Calculated properties

crystal; system; theory; remark; result
SiH2(NMe2)2 adsorbed on bare monoclinic HfO2(-111); associative (non-dissociative) adsorption at 0.76 nm⁻²; HSE06-D3//r2SCAN+rVV10; not checked against measurements; E_slab+ads − E_slab − E_ads,free -2.46 eV
Mo(CO)6 at the CH3-terminated Si(111) surface, one CH3 per topmost Si; associative (non-dissociative) adsorption at 0.87 nm⁻²; HSE06-D3//r2SCAN+rVV10; not checked against measurements; E_slab+ads − E_slab − E_ads,free -0.37 eV
TiCl4 adsorbed on bare anatase TiO2(101); coverage 0.86 per nm², intact; HSE06-D3//r2SCAN+rVV10; not checked against measurements; E_slab+ads − E_slab − E_ads,free -2.06 eV
CH3C(CH3)O(ads) on Ni(111); -; r2SCAN+rVV10//rev-vdW-DF2; the same calculation in rev-vdW-DF2 missed its lab check; "chemisorption or physisorption energy (negative if bound) -1.10 eV; ΔE_form with CH4, H2O and H2 gases as the energy reference 2.14 eV"
CH3 adsorbed on Al-terminated θ-CuAl2(001) precovered with 15.7 Al per nm²; 1.46 nm² cell; r2SCAN+rVV10//rev-vdW-DF2; the same calculation in rev-vdW-DF2 missed its lab check on clean surfaces; "chemisorption or physisorption energy (negative if bound) -2.28 eV; weakening of adsorption relative to the clean surface (positive if weaker) -0.17 eV"
ZrCl4 adsorption complex on clean Rh(111); associative (non-dissociative) adsorption at 1.01 nm⁻²; r2SCAN+rVV10; this method missed its lab check; E_slab+ads − E_slab − E_ads,free -2.87 eV
NH adsorbed on bare W(110); coverage 0.88 per nm², intact; r2SCAN+rVV10; this method missed its lab check; E_slab+ads − E_slab − E_ads,free -6.17 eV
BuOH adsorbed on TiN(111), with a full layer of O in the places of the next N; associative (non-dissociative) adsorption at 1.08 nm⁻²; rev-vdW-DF2; "not checked against measurements; an idealized termination; a bond of the surface opens"; E_slab+ads − E_slab − E_ads,free -0.62 eV